Relaxed structures from a DFT study of these cases:
- S on Si's site with added H near the interface of SiO2 on Si(001)
- S on Si's site near the interface of SiO2 on Si(001)

They can include metastable forms and reference structures, such as a clean host or a free molecule. Learned potentials proposed many of the starting structures, and made any amorphous part.

A periodic cell (H7O86SSi165, charge -1), relaxed in r2SCAN:
259
Lattice="12.1738 0 0 0 12.1738 0 -0.3008 0.1299 29.8115" pbc="T T T"
O 5.975 6.056 0.093
Si 9.358 11.241 0.106
O 3.815 1.378 0.202
Si 2.468 8.942 0.401
Si 2.264 0.916 0.535
O 10.42 10.084 0.475
Si 4.487 5.542 0.638
Si 11.733 7.671 0.632
Si 7.114 10.553 0.626
Si 5.294 1.909 0.695
Si 11.91 3.9 0.733
Si 7.461 6.604 0.67
Si 9.562 3.275 0.894
O 9.869 0.302 1.002
Si 2.321 10.973 1.675
Si 3.52 7.329 1.823
Si 6.113 0.066 1.924
Si 1.117 2.422 1.948
Si 7.202 8.574 1.93
Si 10.908 9.423 1.922
Si 8.41 4.952 2.037
Si 12.101 5.861 1.983
Si 4.822 3.723 2.068
Si 9.659 1.384 2.219
Si 4.169 11.548 3.145
Si 5.324 7.996 3.244
Si 0.515 10.403 3.163
Si 2.92 3.126 3.317
Si 1.765 6.628 3.261
Si 9.038 9.076 3.328
Si 7.803 0.674 3.436
Si 11.582 1.766 3.447
Si 6.638 4.267 3.416
Si 10.245 5.544 3.388
Si 1.12 8.534 4.547
Si 3.541 1.204 4.567
Si 5.987 6.163 4.649
Si 4.739 9.791 4.629
Si 10.874 3.664 4.691
Si 2.362 4.903 4.725
Si 8.433 10.941 4.669
Si 12.122 12.092 4.723
Si 7.195 2.461 4.797
Si 9.645 7.33 4.766
Si 1.776 0.587 6.024
Si 5.32 1.812 6.038
Si 0.517 4.29 6.049
Si 4.196 5.513 6.049
Si 11.518 7.954 6.026
Si 2.923 9.137 5.982
Si 6.577 10.358 6.01
Si 10.254 11.53 6.042
Si 9.061 3.057 6.076
Si 7.791 6.724 6.069
Si 9.662 1.203 7.384
Si 1.131 2.433 7.366
Si 4.765 3.658 7.396
Si 8.432 4.888 7.415
Si 12.097 6.117 7.399
Si 3.554 7.333 7.395
Si 7.179 8.555 7.41
Si 10.872 9.738 7.424
Si 2.346 10.943 7.395
Si 5.965 12.168 7.404
Si 7.816 0.632 8.73
Si 11.477 1.832 8.732
Si 2.936 3.059 8.748
Si 6.603 4.255 8.76
Si 10.267 5.508 8.758
Si 1.744 6.703 8.771
Si 5.372 7.922 8.788
Si 9.018 9.136 8.758
Si 0.525 10.365 8.776
Si 4.151 11.526 8.787
Si 3.541 1.224 10.101
Si 7.242 2.45 10.125
Si 10.904 3.665 10.1
Si 2.327 4.859 10.137
Si 5.994 6.074 10.138
Si 9.624 7.311 10.12
Si 1.089 8.514 10.125
Si 8.422 10.993 10.09
Si -0.087 12.211 10.116
Si 4.741 9.708 10.188
Si 5.39 1.816 11.433
Si 1.727 0.642 11.498
Si 9.074 3.115 11.479
Si 0.5 4.312 11.508
Si 4.176 5.411 11.494
Si 7.829 6.668 11.511
Si 11.447 7.865 11.471
Si 2.889 9.041 11.544
Si 6.611 10.377 11.464
Si 10.241 11.623 11.457
Si 10.837 9.76 12.742
Si 9.69 1.307 12.833
Si 0.108 6.174 12.847
Si 7.275 8.563 12.787
Si 2.309 10.939 12.805
Si 5.995 12.207 12.821
Si 1.16 2.488 12.894
Si 4.836 3.594 12.855
Si 8.495 4.889 12.95
Si 3.717 7.235 12.888
Si 7.819 0.767 14.144
Si 9.039 9.221 14.141
Si 0.426 10.412 14.104
Si 4.146 11.521 14.127
Si 10.441 5.61 14.151
Si 5.503 7.986 14.172
Si 11.488 1.93 14.261
Si 3.064 2.954 14.265
Si 6.609 4.226 14.269
S 2.711 6.712 14.752
H 0.39 7.498 15.083
Si 8.326 11.083 15.412
Si 6.034 6.15 15.498
Si 9.759 7.456 15.497
Si 4.735 9.738 15.542
Si 12.004 12.172 15.501
Si 3.587 1.063 15.62
Si 10.958 3.805 15.61
Si 7.176 2.408 15.749
Si 2.753 4.774 15.714
Si 0.753 8.777 15.738
Si 7.978 6.593 16.653
Si 1.772 0.082 16.823
Si 2.763 9.303 16.802
Si 6.399 10.918 16.758
Si 10.136 11.534 16.804
Si 8.941 3.579 16.878
Si 0.73 4.421 16.894
Si 5.541 1.055 16.984
Si 4.512 5.479 17.143
Si 11.054 8.686 17.101
O 8.338 5.078 17.173
O 2.343 10.806 17.347
O 0.441 5.882 17.576
O 10.39 10.099 17.584
H 9.857 0.396 17.834
O 7.811 7.613 17.927
H 5.15 4.394 17.954
O 3.046 8.344 18.122
O 1.299 0.797 18.214
O 1.073 3.412 18.154
O 6.884 10.173 18.159
O 9.282 3.107 18.42
O 11.282 7.907 18.523
Si 4.165 7.285 18.656
Si 11.734 6.395 18.833
Si 7.017 8.695 18.811
Si 1.604 2.154 19.018
O 10.428 5.468 18.968
O 5.513 8.131 19.001
Si 4.615 1.376 19.18
O 3.216 2.244 19.229
Si 9.695 4.17 19.577
O 4.324 12.056 19.797
O 5.636 2.151 20.182
O 0.458 6.339 20.162
O 3.719 6.731 20.151
O 7.832 8.839 20.201
O 0.8 2.047 20.426
O 8.416 4.678 20.405
O 10.751 3.449 20.534
H 2.149 11.009 20.593
O 6.082 5.743 20.794
Si 3.478 11.412 21.043
O 10.617 0.893 21.125
O 8.018 1.477 21.056
H 2.432 7.96 21.099
O 8.75 11.156 21.128
Si 11.554 2.228 21.177
Si 4.72 6.377 21.394
Si 6.571 2.042 21.492
Si 7.29 4.943 21.505
Si 8.142 9.71 21.524
Si 9.136 0.459 21.633
Si 0.568 6.935 21.653
O 4.242 10.131 21.677
O 1.746 8.033 21.773
O 6.758 3.53 22.102
O 11.346 7.635 22.056
O 3.357 0.37 22.202
O 5.085 7.722 22.204
O 4.028 5.262 22.336
O 6.753 9.841 22.334
O 9.217 9.025 22.498
O 5.882 1.089 22.623
O 0.806 5.662 22.627
Si 5.261 9.282 22.586
O 11.8 2.652 22.723
O 7.797 5.848 22.753
Si 4.357 1.147 23.198
O 3.922 2.697 23.168
O 9.981 4.568 23.206
Si 10.409 8.23 23.212
O 9.045 0.561 23.251
Si 3.899 4.242 23.584
Si 11.02 3.512 23.851
Si 8.966 5.65 23.855
O 9.754 7.036 24.103
Si 1.095 5.307 24.166
O 11.297 9.15 24.216
O 4.995 9.443 24.188
O 2.477 4.504 24.294
O 11.31 0.23 24.447
Si 9.864 0.937 24.582
O 4.264 0.458 24.672
O -0.073 4.329 24.734
O 5.064 4.514 24.683
O 10.124 2.521 24.76
O 1.713 11.99 24.95
O 1.155 6.674 25.011
O 4.809 7.057 25.123
O 8.387 5.112 25.257
Si 5.442 8.51 25.441
O 7.07 8.489 25.593
Si 0.235 12.154 25.592
Si 3.103 12.277 25.747
Si 11.188 9.376 25.825
O 9.076 0.435 25.879
Si 4.955 5.627 25.856
O 9.596 9.423 26.092
O -0.232 10.748 26.29
O 0.327 1.315 26.549
Si 1.13 7.376 26.464
O 2.271 8.524 26.489
O 11.874 8.133 26.625
Si 8.079 9.259 26.611
O 2.921 1.394 26.719
Si 7.753 5.076 26.737
O 6.289 5.759 26.747
O 3.324 11.005 26.717
O 3.686 5.256 26.765
O 7.461 10.748 26.799
O 4.828 8.974 26.872
O 7.452 3.556 27.18
Si 3.333 9.479 27.248
Si 8.285 12.091 27.169
Si 1.567 1.925 27.446
O 1.757 3.547 27.598
O 1.39 6.205 27.573
O 7.277 1.036 27.733
O 8.741 5.872 27.749
Si 2.482 5.004 27.803
O 8.171 8.465 28.014
Si 7.286 2.511 28.395
O 9.323 11.72 28.351
Si 8.74 7.146 28.789
O 3.021 9.379 28.835
O 1.276 1.208 28.871
H -0.165 4.267 29.134
O 5.893 2.594 29.233
H 6.03 10.469 29.191
O 8.563 2.789 29.338
O 3.157 5.148 29.269
O 10.27 7.419 29.315
O 0.672 8.447 29.805

A periodic cell (H7O86SSi165, charge -1), relaxed in r2SCAN:
259
Lattice="12.1738 0 0 0 12.1738 0 -0.3008 0.1299 29.8115" pbc="T T T"
O 0.977 8.338 0.001
O 5.986 6.082 0.103
Si 9.371 11.261 0.113
O 3.826 1.4 0.204
Si 2.473 8.959 0.408
Si 2.276 0.933 0.538
O 10.434 10.104 0.478
Si 4.498 5.561 0.643
Si 11.738 7.689 0.635
Si 7.128 10.578 0.633
Si 5.302 1.934 0.698
Si 11.923 3.922 0.727
Si 7.474 6.628 0.676
Si 9.576 3.298 0.893
O 9.888 0.322 1.005
Si 2.335 10.993 1.681
Si 3.533 7.35 1.825
Si 6.128 0.094 1.925
Si 1.133 2.447 1.942
Si 7.22 8.601 1.936
Si 10.922 9.446 1.925
Si 8.431 4.98 2.035
Si 12.117 5.879 1.98
Si 4.838 3.747 2.073
Si 9.676 1.409 2.217
Si 4.184 11.575 3.146
Si 5.34 8.021 3.243
Si 0.528 10.431 3.167
Si 2.931 3.154 3.313
Si 1.778 6.653 3.261
Si 9.057 9.111 3.336
Si 7.819 0.706 3.435
Si 11.6 1.795 3.442
Si 6.661 4.299 3.41
Si 10.265 5.569 3.387
Si 1.137 8.562 4.545
Si 3.555 1.236 4.561
Si 6.01 6.191 4.646
Si 4.761 9.817 4.626
Si 10.898 3.69 4.688
Si 2.379 4.93 4.723
Si 8.459 10.983 4.675
Si -0.035 12.127 4.724
Si 7.223 2.501 4.789
Si 9.67 7.358 4.761
Si 1.79 0.629 6.022
Si 5.342 1.86 6.013
Si 0.536 4.319 6.049
Si 4.215 5.542 6.041
Si 11.537 7.987 6.026
Si 2.94 9.171 5.974
Si 6.604 10.385 6.003
Si 9.091 3.082 6.075
Si 7.822 6.745 6.06
Si 10.278 11.582 6.059
Si 6 0.047 7.358
Si 9.694 1.257 7.421
Si 1.155 2.474 7.379
Si 4.784 3.692 7.389
Si 8.463 4.908 7.409
Si -0.059 6.147 7.396
Si 3.575 7.366 7.378
Si 7.211 8.574 7.396
Si 10.894 9.774 7.423
Si 2.369 10.984 7.379
Si 7.83 0.651 8.726
Si 6.634 4.267 8.737
Si 4.191 11.609 8.726
Si 11.517 1.901 8.782
Si 2.959 3.103 8.758
Si 10.294 5.531 8.763
Si 1.764 6.734 8.754
Si 5.401 7.946 8.759
Si 9.042 9.162 8.758
Si 0.544 10.421 8.765
Si -0.055 0.081 10.136
Si 3.572 1.263 10.095
Si 7.243 2.459 10.114
Si 2.378 4.921 10.144
Si 6.021 6.082 10.097
Si 9.63 7.322 10.12
Si 1.148 8.569 10.083
Si 4.816 9.805 10.075
Si 8.44 11.011 10.089
Si 10.935 3.743 10.174
Si 11.461 8.002 11.416
Si 2.997 9.173 11.389
Si 10.25 11.665 11.444
Si 1.763 0.698 11.508
Si 5.401 1.842 11.454
Si 9.063 3.11 11.473
Si 4.234 5.455 11.486
Si 7.819 6.671 11.502
Si 6.628 10.387 11.457
Si 0.602 4.359 11.589
Si 3.729 7.38 12.702
Si 10.812 9.813 12.749
Si 2.354 10.963 12.747
Si 9.679 1.313 12.835
Si 11.914 6.206 12.822
Si 7.217 8.54 12.789
Si 6.004 12.204 12.819
Si 4.764 3.597 12.876
Si 8.346 4.825 12.916
Si 1.207 2.503 12.962
H 2.555 7.027 13.523
Si 0.482 10.381 14.04
Si 9.003 9.202 14.12
Si 4.172 11.469 14.118
Si 7.821 0.747 14.158
Si 11.487 1.909 14.24
Si 10.204 5.488 14.191
Si 5.439 7.922 14.18
Si 6.524 4.181 14.295
Si 3.071 2.958 14.386
S 0.803 6.645 14.686
Si 8.346 11.06 15.423
Si 5.961 6.099 15.526
Si 9.686 7.407 15.455
Si 0.865 8.625 15.532
Si 4.778 9.702 15.536
Si -0.12 12.143 15.452
Si 3.601 0.99 15.606
Si 10.969 3.748 15.635
Si 7.156 2.375 15.762
Si 2.72 4.759 15.779
Si 7.922 6.569 16.657
Si 2.802 9.202 16.734
Si 10.225 11.443 16.747
Si 6.422 10.889 16.776
Si 1.791 12.175 16.809
Si 8.929 3.547 16.881
Si 11.157 8.516 16.949
Si 5.532 1.012 16.994
Si 0.796 4.27 16.959
O 8.341 5.058 17.14
Si 4.473 5.377 17.185
O 2.257 10.663 17.254
O 10.577 9.973 17.399
O 0.5 5.71 17.683
H 9.982 0.228 17.858
H 5.271 4.418 18.025
O 7.793 7.563 17.953
O 3.039 8.262 18.069
O 1.354 0.641 18.245
O 0.905 3.224 18.234
O 6.9 10.132 18.17
O 9.255 3.087 18.427
O 11.366 7.809 18.404
Si 4.158 7.218 18.646
Si 11.759 6.313 18.849
Si 6.997 8.652 18.828
O 10.412 5.446 19.012
O 5.486 8.108 18.994
Si 1.572 2.015 19.056
Si 4.594 1.344 19.188
O 3.182 2.19 19.248
Si 9.697 4.127 19.596
O 4.316 12.019 19.803
O 5.612 2.125 20.19
O 0.442 6.337 20.203
O 3.71 6.708 20.159
O 7.804 8.797 20.225
O 8.423 4.621 20.442
O 0.79 1.88 20.476
O 10.771 3.377 20.513
H 2.134 10.985 20.602
O 6.088 5.738 20.804
O 7.999 1.471 21.081
H 2.441 7.929 21.126
O 8.688 11.138 21.126
Si 3.464 11.386 21.051
O 10.582 0.839 21.162
Si 11.544 2.155 21.193
Si 4.712 6.354 21.398
Si 6.545 2.031 21.502
Si 7.283 4.922 21.518
Si 8.114 9.684 21.537
Si 9.093 0.427 21.653
Si 0.564 6.934 21.685
O 4.226 10.107 21.688
O 1.761 8.011 21.806
O 6.721 3.52 22.113
O 11.353 7.657 22.079
O 3.344 0.349 22.206
O 5.06 7.695 22.224
O 4.027 5.23 22.336
O 6.734 9.802 22.361
O 9.214 9.032 22.508
O 5.862 1.076 22.635
Si 5.236 9.255 22.601
O 11.787 2.622 22.729
O 0.783 5.656 22.658
O 7.794 5.829 22.765
Si 4.337 1.129 23.205
O 3.895 2.678 23.191
O 9.997 4.576 23.204
Si 10.404 8.24 23.228
O 9.007 0.513 23.273
Si 3.89 4.227 23.594
Si 11.013 3.495 23.848
Si 8.973 5.648 23.857
O 9.747 7.04 24.109
Si 1.082 5.291 24.191
O 11.288 9.158 24.238
O 4.968 9.43 24.202
O 2.476 4.51 24.313
O 11.287 0.229 24.467
Si 9.835 0.927 24.586
O 4.249 0.439 24.678
O 10.086 2.516 24.738
O -0.075 4.291 24.746
O 5.059 4.501 24.692
O 1.126 6.655 25.042
O 1.692 11.993 24.96
O 4.809 7.046 25.136
O 8.404 5.11 25.264
Si 5.432 8.504 25.451
O 7.06 8.496 25.602
Si 0.217 12.16 25.608
Si 11.179 9.383 25.846
Si 3.086 12.272 25.752
O 9.054 0.449 25.896
Si 4.956 5.615 25.863
O 9.586 9.433 26.105
O -0.243 10.756 26.313
Si 1.117 7.374 26.485
O 2.261 8.52 26.499
O 0.316 1.324 26.561
O 11.864 8.139 26.648
Si 8.068 9.267 26.619
O 2.913 1.394 26.72
Si 7.764 5.075 26.739
O 3.308 11.003 26.723
O 3.688 5.254 26.778
O 6.294 5.746 26.75
O 7.449 10.753 26.818
O 4.819 8.97 26.882
O 7.471 3.552 27.179
Si 8.274 12.097 27.185
Si 3.323 9.478 27.253
Si 1.563 1.93 27.451
O 1.76 3.55 27.613
O 1.391 6.209 27.599
O 7.268 1.037 27.764
Si 2.485 5.008 27.818
O 8.744 5.878 27.757
O 8.165 8.47 28.02
Si 7.292 2.522 28.403
O 9.326 11.731 28.356
Si 8.744 7.155 28.791
O 3.022 9.387 28.841
O 1.282 1.21 28.877
H -0.155 4.292 29.128
O 5.898 2.627 29.238
H 6.041 10.492 29.2
O 8.569 2.803 29.346
O 3.166 5.156 29.282
O 10.274 7.435 29.32

A periodic cell (H7O86SSi165, charge +3), relaxed in r2SCAN:
259
Lattice="12.1738 0 0 0 12.1738 0 -0.3008 0.1299 29.8115" pbc="T T T"
O 5.983 6.066 0.096
Si 9.371 11.242 0.098
O 3.818 1.384 0.211
Si 2.471 8.944 0.386
Si 2.267 0.919 0.521
O 10.421 10.071 0.463
Si 4.495 5.548 0.626
Si 11.74 7.668 0.616
Si 7.124 10.561 0.612
Si 5.297 1.917 0.687
Si 11.915 3.903 0.712
Si 7.473 6.611 0.654
Si 9.568 3.273 0.873
O 9.897 0.281 1.021
Si 2.332 10.978 1.664
Si 3.529 7.338 1.81
Si 6.123 0.073 1.909
Si 1.121 2.43 1.933
Si 7.214 8.586 1.916
Si 10.915 9.424 1.906
Si 8.423 4.956 2.019
Si 12.112 5.86 1.971
Si 4.831 3.733 2.06
Si 9.67 1.388 2.205
Si 0.522 10.416 3.143
Si 4.183 11.556 3.129
Si 1.774 6.638 3.242
Si 5.336 8.007 3.223
Si 2.925 3.138 3.296
Si 9.047 9.092 3.316
Si 7.81 0.686 3.419
Si 11.588 1.784 3.437
Si 6.652 4.28 3.398
Si 10.254 5.551 3.369
Si 3.552 1.218 4.542
Si 1.131 8.548 4.521
Si 6.001 6.179 4.624
Si 4.762 9.802 4.612
Si 10.88 3.679 4.679
Si 2.371 4.915 4.705
Si 9.658 7.34 4.742
Si 8.45 10.962 4.656
Si -0.042 12.106 4.704
Si 7.21 2.476 4.777
Si 2.936 9.157 5.949
Si 1.786 0.609 5.995
Si 5.333 1.828 6.006
Si 0.526 4.305 6.027
Si 4.21 5.526 6.018
Si 7.807 6.737 6.044
Si 11.528 7.974 5.997
Si 6.603 10.368 5.998
Si 10.268 11.562 6.032
Si 9.068 3.073 6.066
Si 1.147 2.454 7.346
Si 9.675 1.234 7.388
Si 4.784 3.676 7.362
Si 8.429 4.906 7.399
Si -0.07 6.137 7.366
Si 3.574 7.354 7.352
Si 7.215 8.558 7.398
Si 10.881 9.756 7.398
Si 2.363 10.966 7.357
Si 5.989 12.189 7.368
Si 7.826 0.639 8.717
Si 11.506 1.864 8.732
Si 2.965 3.069 8.712
Si 6.601 4.267 8.747
Si 10.277 5.525 8.727
Si 1.758 6.728 8.716
Si 5.39 7.939 8.748
Si 0.53 10.406 8.728
Si 4.166 11.569 8.735
Si 9.052 9.153 8.765
Si 1.124 8.554 10.05
Si -0.076 0.055 10.102
Si 3.569 1.247 10.076
Si 7.24 2.456 10.1
Si 10.894 3.707 10.095
Si 2.38 4.899 10.071
Si 5.997 6.104 10.115
Si 9.636 7.294 10.121
Si 4.797 9.758 10.106
Si 8.433 11.005 10.091
Si 5.402 1.833 11.431
Si 11.485 7.974 11.431
Si 2.917 9.164 11.422
Si 10.254 11.647 11.443
Si 1.748 0.664 11.456
Si 9.071 3.099 11.454
Si 0.602 4.266 11.454
Si 4.169 5.454 11.497
Si 7.816 6.682 11.504
Si 6.606 10.407 11.457
Si -0.109 6.092 12.731
Si 9.681 1.309 12.829
Si 4.84 3.624 12.84
Si 3.63 7.373 12.761
Si 7.172 8.553 12.769
Si 10.794 9.782 12.755
Si 2.344 10.985 12.766
Si 6.004 12.227 12.835
Si 1.179 2.473 12.882
Si 8.451 4.86 12.896
Si 0.481 10.347 14.035
Si 8.96 9.213 14.121
Si 4.145 11.569 14.141
Si 7.838 0.75 14.172
Si 11.506 1.903 14.223
Si 3.063 2.976 14.24
Si 10.351 5.523 14.2
S 1.718 6.692 14.25
Si 5.374 7.99 14.202
Si 6.602 4.212 14.282
Si 9.664 7.4 15.423
Si -0.101 12.149 15.44
Si 5.986 6.147 15.479
Si 1.045 8.583 15.52
Si 8.37 11.072 15.459
Si 2.534 4.851 15.584
Si 4.795 9.808 15.575
Si 3.593 1.095 15.675
Si 10.883 3.722 15.654
Si 7.149 2.385 15.762
Si 7.919 6.589 16.694
Si 10.286 11.424 16.743
Si 11.204 8.421 16.846
Si 2.867 9.303 16.808
Si 6.459 10.947 16.82
Si 1.769 12.239 16.831
Si 8.856 3.552 16.933
Si 0.677 4.229 16.89
Si 5.549 1.059 17.034
Si 4.319 5.592 17.01
O 8.287 5.072 17.182
O 10.79 9.933 17.225
O 2.234 10.727 17.279
H 4.652 4.262 17.605
O 0.619 5.784 17.752
H 1.498 6.204 17.814
H 10.063 0.1 17.94
O 7.832 7.636 17.932
O 1.08 3.285 18.131
O 3.001 8.307 18.116
O 1.291 0.706 18.246
O 6.911 10.178 18.205
O 11.361 7.798 18.351
O 9.234 3.086 18.452
Si 4.148 7.286 18.696
O 10.517 5.357 18.918
O 5.504 8.127 18.928
Si 7.022 8.694 18.853
Si 11.716 6.385 18.983
Si 1.609 2.049 19.073
Si 4.627 1.342 19.238
O 3.213 2.191 19.235
Si 9.693 4.119 19.625
O 4.33 12.005 19.782
O 3.736 6.627 20.109
O 5.645 2.136 20.202
O 0.491 6.443 20.238
O 7.823 8.797 20.237
O 8.457 4.747 20.407
O 0.796 2 20.455
O 10.771 3.399 20.532
H 2.133 11.035 20.594
O 6.083 5.726 20.801
O 8.03 1.451 21.045
O 10.618 0.852 21.138
O 8.746 11.124 21.112
Si 3.47 11.403 21.06
Si 11.551 2.177 21.228
Si 4.707 6.349 21.408
Si 6.596 2.029 21.517
Si 7.306 4.958 21.523
Si 9.129 0.421 21.647
Si 8.12 9.702 21.561
O 4.189 10.112 21.703
Si 0.555 6.958 21.79
O 1.787 7.993 21.91
O 6.814 3.524 22.087
O 11.302 7.646 22.067
O 3.377 0.397 22.171
O 5.077 7.719 22.159
O 4.011 5.25 22.349
O 6.71 9.858 22.315
O 9.18 9.022 22.548
O 5.897 1.087 22.638
H 1.77 8.624 22.635
Si 5.234 9.268 22.595
O 11.793 2.639 22.749
O 0.754 5.625 22.665
O 7.811 5.864 22.761
Si 4.365 1.149 23.208
O 3.931 2.696 23.159
O 9.988 4.569 23.209
O 9.028 0.519 23.254
Si 10.38 8.234 23.26
Si 3.89 4.231 23.607
Si 10.998 3.496 23.882
Si 8.969 5.642 23.878
O 9.756 7.027 24.139
Si 1.075 5.271 24.214
O 11.319 9.142 24.223
O 4.969 9.415 24.188
O 2.461 4.479 24.306
O 11.294 0.225 24.453
Si 9.84 0.913 24.592
O 4.253 0.441 24.661
O 10.077 2.504 24.75
O 5.06 4.501 24.694
O -0.093 4.296 24.776
O 1.701 11.984 24.942
O 1.137 6.665 25.016
O 4.817 7.038 25.115
O 8.382 5.09 25.261
Si 5.442 8.492 25.446
O 7.069 8.487 25.577
Si 0.227 12.157 25.597
Si 3.093 12.269 25.744
Si 11.188 9.38 25.842
O 9.045 0.419 25.88
Si 4.959 5.617 25.868
O 9.591 9.426 26.066
O -0.233 10.751 26.299
O 0.321 1.322 26.544
Si 1.122 7.372 26.477
O 2.266 8.518 26.476
O 11.868 8.132 26.636
Si 8.078 9.252 26.601
O 2.916 1.389 26.711
Si 7.752 5.057 26.744
O 3.322 10.995 26.705
O 3.682 5.258 26.768
O 6.293 5.75 26.758
O 7.451 10.73 26.818
O 4.825 8.957 26.872
O 7.449 3.535 27.172
Si 3.331 9.472 27.238
Si 8.267 12.079 27.177
Si 1.565 1.926 27.438
O 1.758 3.545 27.602
O 1.386 6.201 27.581
O 7.257 1.016 27.752
Si 2.481 5.001 27.806
O 8.749 5.844 27.756
O 8.187 8.446 27.996
O 9.327 11.727 28.349
Si 7.28 2.499 28.39
Si 8.753 7.132 28.771
O 3.021 9.376 28.827
O 1.277 1.206 28.866
H -0.15 4.275 29.119
O 5.893 2.608 29.236
H 6.027 10.472 29.187
O 8.56 2.776 29.335
O 3.158 5.149 29.275
O 10.279 7.405 29.312
O 0.677 8.448 29.804
